## hydroxylated α-cristobalite SiO₂(101) (single silanols, 4.9 OH/nm²), C atom (in C4H13N2Sn; bonded to 3 H and N; one of 4 alike) of the adsorbed product of the step O-Sn(NMe2)3* → O-SnH(NMe2)2* + MeN=CH2 (earlier: Sn(NMe2)4 binds at O-H and loses NMe2 as HNMe2), adsorbate coverage of 0.61 per nm²
PBEsol ΔSCF on r²SCAN+rVV10 geometries results
remark: its lab check passed, but had no case like this; the product may have lower forms
C 1s XPS peak position on a binding-energy scale zeroed at the adsorbate-free surface's vacuum level and calibrated with one measured line: 291.56 eV

## pristine am-InGaZnO₄ surface, C atom (bonded to 3 H and C; 2.1 Å above the adsorbate-free surface's top heavy atom) of intact adsorbed InEt3, adsorbate coverage of 0.86 per nm²
HSE06 ΔSCF on r²SCAN+rVV10 geometries results
remark: its lab check passed, but had no case like this; one small patch, and a learned potential made the glass; at best metastable, as a reacted form is lower
C 1s XPS peak position on a binding-energy scale zeroed at the adsorbate-free surface's vacuum level and calibrated with one measured line: 290.07 eV

## Mo(110) with half a monolayer of O adsorbed at three-fold hollows in a (2×1) pattern, C atom (bonded to H and 2 C; one of 2 alike) of intact adsorbed thiophene, adsorbate coverage of 0.89 per nm²
RPBE ΔSCF on r²SCAN+rVV10 geometries results
remark: its lab check passed, but had no case like this
C 1s binding energy (referenced to the Fermi level, calibrated to one measured line): 284.43 eV

## bare (110)-oriented tungsten surface, C atom (bonded to 3 H and O) of intact adsorbed MeOH, adsorbate coverage of 0.88 per nm²
RPBE ΔSCF on r²SCAN+rVV10 geometries results
remark: its lab check passed, but had no case like this
C 1s binding energy (referenced to the Fermi level, calibrated to one measured line): 286.51 eV

## bare Si(100) p(2×2) surface with tilted dimers, C atom (in CH3; bonded to 3 H, and to Si of the surface) of reacted AlHMe2 (split into CH4Al (on Si) and CH3 (on Si)), adsorbate coverage of 0.85 per nm²
HSE06 ΔSCF on r²SCAN+rVV10 geometries results
remark: its lab check passed, but had no case like this; other products may be lower
C 1s XPS peak position on a binding-energy scale zeroed at the adsorbate-free surface's vacuum level and calibrated with one measured line: 288.87 eV

## gaseous pentamethylcyclopentadiene (C5Me5H), C atom (bonded to 3 C; C-C 1.35 to 1.51 Å; one of 2 alike), isolated molecule
HSE06 ΔSCF on r²SCAN+rVV10 geometries results
C 1s binding energy (referenced to the vacuum level, calibrated to one measured line): 289.31 eV
C 1s CLS relative to C coordinated to 4 H in an isolated CH₄ molecule: -1.53 eV

## (2×2) phase of fcc-site O on Ir(111) at 1/4 ML coverage, C atom (in C2H5Zn; bonded to 2 H, C and Zn) of reacted ZnEt2 (split into C2H5Zn (on Ir) and C2H5 (on Ir)), adsorbate coverage of 0.98 per nm²
RPBE ΔSCF on r²SCAN+rVV10 geometries results
remark: its lab check passed, but had no case like this; other products may be lower
C 1s binding energy (referenced to the Fermi level, calibrated to one measured line): 282.91 eV

## gaseous bis(bis(trimethylsilyl)amido)germanium (Ge(hmds)2), C atom (bonded to 3 H and Si; one of 12 alike), single molecule in vacuum
HSE06 ΔSCF on r²SCAN+rVV10 geometries results
C 1s binding energy (referenced to the vacuum level, calibrated to one measured line): 289.37 eV
C 1s CLS relative to C coordinated to 4 H in an isolated CH₄ molecule: -1.47 eV

## gaseous 1,2,4-triazole, C atom (bonded to H and 2 N; C-N 1.32 to 1.34 Å), isolated molecule
PBEsol ΔSCF on r²SCAN+rVV10 geometries results
C 1s binding energy (referenced to the vacuum level, calibrated to one measured line): 292.77 eV
C 1s CLS relative to C coordinated to 4 H in an isolated CH₄ molecule: 1.93 eV

## bare (111)-oriented rhodium surface, C atom (in CO; bonded to O, and to 3 Rh of the surface; one of 2 alike) of reacted dicobalt hexacarbonyl tert-butylacetylene (split into C10H10Co2O4 (on Rh) and 2 × CO (on Rh)), adsorbate coverage of 1.01 per nm²
PBEsol ΔSCF on r²SCAN+rVV10 geometries results
remark: its lab check passed, but had no case like this; other products may be lower
C 1s binding energy (referenced to the Fermi level, calibrated to one measured line): 285.40 eV

## β-Si₃N₄(0001) termination carrying 6.0 NH₂ + 6.0 NH per nm², C atom (in C3H7Cl2Si; bonded to 3 H and C) of the adsorbed product of the step N-H* + Si(nPr)Cl3 → N-Si(nPr)Cl2* + HCl, adsorbate coverage of 0.67 per nm²
r²SCAN ΔSCF on r²SCAN+rVV10 geometries results
remark: its lab check passed, but had no case like this; the product may have lower forms
C 1s XPS peak position on a binding-energy scale zeroed at the adsorbate-free surface's vacuum level and calibrated with one measured line: 289.20 eV

## clean TiN(100), C atom (in C2H6N; bonded to 3 H and N; one of 2 alike) of the adsorbed product of the step Hf(NMe2)4 → Hf(NMe2)3* + NMe2*, adsorbate coverage of 0.86 per nm²
r²SCAN ΔSCF on r²SCAN+rVV10 geometries results
remark: its lab check passed, but had no case like this; the program warned about the relaxation's electronic state; the product may have lower forms; the hole is probably overscreened in this small cell
C 1s binding energy (referenced to the Fermi level, calibrated to one measured line): 286.21 eV

## amorphous HfO₂ surface with OH at an areal density of 6.7 nm⁻², C atom (bonded to 2 H and 2 C; one of 2 alike) of intact adsorbed butanal, adsorbate coverage of 0.84 per nm²
PBEsol ΔSCF on r²SCAN+rVV10 geometries results
remark: its lab check passed, but had no case like this; one small patch, and a learned potential made the glass; a bond of the surface opens
C 1s XPS peak position on a binding-energy scale zeroed at the adsorbate-free surface's vacuum level and calibrated with one measured line: 289.43 eV

## gaseous trimethyl(methylcyclopentadienyl)platinum (Pt(MeCp)Me3), C atom (bonded to 3 C and Pt), single molecule in vacuum
RPBE ΔSCF on r²SCAN+rVV10 geometries results
remark: its lab check passed, but lacked some of these elements
C 1s binding energy (referenced to the vacuum level, calibrated to one measured line): 290.45 eV
C 1s CLS relative to C coordinated to 4 H in an isolated CH₄ molecule: -0.39 eV

## bare (111)-oriented copper surface, C atom (bonded to O and Co, and to Cu of the surface; one of 2 alike) of intact adsorbed CoCp(CO)2, adsorbate coverage of 1.14 per nm²
RPBE ΔSCF on r²SCAN+rVV10 geometries results
remark: its lab check passed, but had no case like this
C 1s binding energy (referenced to the Fermi level, calibrated to one measured line): 285.83 eV

## Ru(0001)-(1×1)-H with H in all fcc hollows, C atom (bonded to O, and to Ru of the surface) of intact adsorbed CO, adsorbate coverage of 0.99 per nm²
RPBE ΔSCF on r²SCAN+rVV10 geometries results
C 1s binding energy (referenced to the Fermi level, calibrated to one measured line): 285.89 eV